## PbHfS3 (Pnma), (103) surface
r²SCAN results
surface energy σ: 0.26 J m-2

## TiMo7N12 (Cm)
PBEsol results
E_form: -0.62 eV per atom

## Ac3GeSe2 (103) surface (Immm)
r²SCAN results
work function Φ: 2.47 eV

## MnRh2Zn (Fm-3m)
r²SCAN results
mean atomic volume: 13.5 Å3/atom

## Cd15Be4InS20 (P1)
r2SCANh results
E_form: -0.87 eV per atom

## BAs (P63mc), (10-16) surface
r²SCAN results
surface energy σ: 1.65 J m-2

## Co4Ge3As (R3)
r²SCAN results
bulk elastic modulus: 131 GPa

## chalcopyrite silver indium telluride, V_Ag[0]
r2SCAN+rVV10 results
M_tot(with vacancy) − M_tot(pristine): 0.00 μB

## KV2Mo2O8(AsO4) (P1)
r2SCAN+rVV10 results
E_form: -2.18 eV per atom

## VNiPt2 (P4/mmm), neutral Ni vacancy
r²SCAN results
M_tot(with vacancy) − M_tot(pristine): 0.30 μB

## BaLa2O4 (P21/m)
a search for hops corrected in HSE06 (with a learned potential, which alone relaxed some or all structures) results
remark: here with no correction for the supercell's size
copper interstitial migration energy along the most favorable pathway (HSE06): 0.94 eV

## CaSiP2 (Fdd2)
r²SCAN results
mean atomic volume: 21.8 Å3/atom